Computed values

With PBEsol on r2SCAN+rVV10 geometries, we obtain for a polar o-phase (Pca21) ZrO₂ (111) film with 8 layers of metal ions and vacuum on both sides (polar axis c, in-plane lattice relaxed, with areas as cut, bare) (remark: not checked against measurements) an energy of the crystal that it was cut from relative to the bulk monoclinic (P21/c) phase of 52.3 meV per cation and a vacuum level at the polarization's positive face minus that at its negative face of -2.45 eV.

With r2SCAN+rVV10, we obtain for a free-standing (001) film of 4 cation layers cut from polar orthorhombic (Pca21) HfO2 (polar axis c, with 2 H2O taken up on each face per 26 Å² cell) (remark: not checked against measurements) an energy of the crystal that it was cut from relative to the bulk monoclinic (P21/c) phase of 44.8 meV per cation.